DFT results

## gas-phase reaction Ru(tmm)(CO)3 → Ru(CO)3 + tmm, tmm: trimethylenemethane
PBE0-D3(BJ) results
remark: not checked against measurements; a species has a lower, rearranged form
reaction enthalpy at 298 K: 418.9 kJ/mol
reaction entropy at 298 K and 1 bar: 215 J/(mol K)

## the reaction CH2C(O)CHC(C)O* + O* → CHC(O)CHC(C)O* + OH* on Rh(211)
RPBE//rev-vdW-DF2 results
remark: not checked against measurements
ΔrE for separately adsorbed species: 0.25 eV

## α-cristobalite SiO2(101) with 4.9 NH2 per nm², reaction NH2* + BuSH → SBu* + NH3 (BuSH = butanethiol), 1.63 nm² cell
r2SCAN+rVV10 results
remark: the slab has a lower form; the surface is metastable, as it has a lower form
H–N separation at the saddle point for the bond that forms: 1.05 Å
Si–S separation at the saddle point for the bond that forms: 3.01 Å
dTS(S–H) of the bond cleaved in the reaction: 2.12 Å
dTS(Si–N) of the bond cleaved in the reaction: 1.82 Å
lower bound on the saddle-point imaginary frequency: 115 1/cm
zero-point correction to the TS energy referenced to the separated reactants: 0.13 eV

## Pca2₁ HfO2 with La on 6.25% and Nb on 6.25% of the cation sites, at zero stress, one Hf28La2Nb2O64 SQS realization, spatially uniform switching, roles of polar and spacer layers exchanged
LDA results
remark: not checked against measurements
ΔE(reversed − initial), same dopant site occupancy: -2.5 meV per formula unit
Ps = ΔP/2 along the c axis: 55.2 μC cm⁻²

## Ti at the coincidence interface of Cu(111) with N-terminated TiN(111), substituting for Cu 0.3 Å from the interface plane, one solute atom per 0.66 nm², matched at 4:3 surface cells, rotated by 30°, TiN strained by -2.4% and -2.4%
r²SCAN results
remark: not checked against measurements; an idealized interface, with no sites tried inside the TiN; the two sides sheared, so it depends on the coverage
ΔE_seg (bulk Cu substitutional reference, negative = exothermic segregation): -2.63 eV

## amorphous In-Ga-Zn oxide (In:Ga:Zn = 3:2:1), In atom (neighbours O at 2.15, 2.15, 2.15 and 2.31 Å; H at 2.19 Å; nearest metal Ga at 2.89 Å; 1.83 Å from the defect) at an O vacancy holding one H (charge 0; as H on metal; the missing O was bonded to 1 In, 2 Ga and 1 Zn; nearest metals In at 1.8 Å, Ga at 2.0 Å, Zn at 2.2 Å, Ga at 2.5 Å and Ga at 3.5 Å)
HSE06 on r2SCAN geometries results
remark: not checked against measurements; a learned potential made the glass; it may ionize in a larger cell; this method's Ga and In couplings were 30 to 70% too small in two measured radicals; the isotropic part lacks core polarization; this form is never the stable one in HSE06
¹¹⁵In hyperfine tensor average (Axx + Ayy + Azz)/3: 1423 MHz
A_min(¹¹⁵In) (hyperfine principal value of smallest magnitude): 1371 MHz
middle eigenvalue of the In-115 hyperfine matrix (ordered by magnitude): 1377 MHz
strongest principal hyperfine coupling to the indium-115 nucleus: 1521 MHz

## AsIn2Pt8 [No. 123], r2SCAN-optimized geometry
GGA-PBEsol results
ρ₀λ product along a (constant mean free path approximation): 20.4 ×10⁻¹⁶ Ω m²
c-axis ρ₀λ figure of merit in the constant-mean-free-path approximation: 23.2 ×10⁻¹⁶ Ω m²
ρ×λ figure of merit (constant mean free path, from the isotropic average of the conductivity tensor): 21.3 ×10⁻¹⁶ Ω m²

## gaseous BHBr2⁺, doublet, cation of: dibromoborane
ωB97X-D3(BJ) results
distance between B and H: 1.176 Å
distance from central B to ligand Br: 1.900 Å
bromine–boron–bromine angle: 97 degrees
Br–B–H valence angle: 132 degrees